Calculated properties

At the r2SCAN level, GdNi2B2C (I4/mmm) shows a logarithmic volume derivative of the magnetic moment of 0.09 and a K of 190 GPa. According to r2SCAN+rVV10 shifted to the HSE06 gap, tin(II) sulfide (No. 156) has a calculated onset energy in excess of the band gap E_g of 1.34 eV, an absorption threshold for vertical transitions at α = 10 μm⁻¹ of 2.51 eV, an optical absorption coefficient for vertical transitions at a wavelength of 589 nm of 1.2 per μm and a theoretical maximum power conversion efficiency of a 0.5 μm thick solar cell from direct absorption of 4.7 %. At the r2SCAN+rVV10 level, LaCuPBr (No. 166) shows a V_zz(La) of 0.98 ×10²¹ V/m², a La-site field-gradient asymmetry parameter of 0.00, an absolute value of the nuclear quadrupole coupling constant of lanthanum of 4.88 MHz, a maximum lanthanum nuclear quadrupole resonance (NQR) frequency of 1.05 MHz, a V_zz(Cu) of 1.11 ×10²¹ V/m² and a Cu-site field-gradient asymmetry parameter of 0.00. At the r2SCAN level, ZrIr3B2 (P6/mmm) shows a ⟨V_Bader⟩(Zr) of 13.8 Å³, a ⟨V_Bader⟩(Ir) of 16.9 Å³ and a ⟨V_Bader⟩(B) of 6.5 Å³. At the r2SCAN+rVV10 level, Sr3BiP (No. 14) shows a V_zz(Bi) of -8.54 ×10²¹ V/m², a Bi-site field-gradient asymmetry parameter of 0.87, an absolute value of the nuclear quadrupole coupling constant of bismuth of 87.1 MHz, a maximum bismuth nuclear quadrupole resonance (NQR) frequency of 13.6 MHz, a V_zz(P) of 2.28 ×10²¹ V/m² and a P-site field-gradient asymmetry parameter of 0.91. According to r2SCAN, Nb2Rh4Zn3 (C2/m) has a plasma frequency of 3.70 eV, an rms Fermi velocity ⟨v_F²⟩^(1/2) of 4.47 ×10⁵ m/s, a product of electrical resistivity ρ and carrier mean free path λ of 17.1 ×10⁻¹⁶ Ω m², an ω_p,min of 2.62 eV, a largest principal value of ω_p of 4.79 eV and a ρλ along the most favorable axis of 10.4 ×10⁻¹⁶ Ω m². At the r2SCAN level, Tb2ReB6 (Pbam) shows an abs. cross section per particle volume (small sphere in water, 400–700 nm) of 10 μm²/μm³ and an abs. cross section per particle volume (small sphere in water, 700–1350 nm) of 5.7 μm²/μm³. According to r2SCAN+rVV10, Y6Te2Se (C2/m) has a net magnetic moment μ of 0.00 μB/atom. According to r2SCAN+rVV10, SrLaAuSe3 (Cmcm) has a B/G ratio of 3.47, a longitudinal elastic wave velocity (v_l) of 3.18 km/s, a shear-wave speed c_s of 1.45 km/s, a mean sound speed of 1.64 km/s, a Debye temperature (Θ_D) of 163 K and a minimum phonon thermal conductivity of 0.38 W/(m K). At the r2SCAN+rVV10 shifted to the HSE06 gap level, RbTl2InBr4 (No. 10) shows a static refractive index n(0) of 2.10, a high-frequency dielectric constant of 4.39, a n(589 nm) of 2.23, a double refraction at long wavelengths of 0.004, a birefringence at a wavelength of 589 nm of 0.004 and an absorption threshold for vertical transitions at α = 1 μm⁻¹ of 2.59 eV. At the r2SCAN level, La6PdGa3 (No. 58) shows a La 5d contribution to N(E_F) in states per eV per La atom of 0.81, a La 4f contribution to N(E_F) in states per eV per La atom of 0.12, a Pd 4d contribution to N(E_F) in states per eV per Pd atom of 0.10, a Ga 4s contribution to N(E_F) in states per eV per Ga atom of 0.017 and a Ga 4p contribution to N(E_F) in states per eV per Ga atom of 0.64. According to r2SCAN, Ba2NiPt3Sn4 (No. 115) has an unscreened free-carrier plasma energy ħω_p of 4.03 eV, a lowest principal unscreened plasma frequency of 2.79 eV, a ħω of the lowest plasmon of 11.66 eV, a negative of the ratio of the real to the imaginary part of the permittivity at 633 nm of 0.59, a total solar absorptance of an opaque surface of 40 % and a luminous transmittance of a 10 nm thick film of 36 %.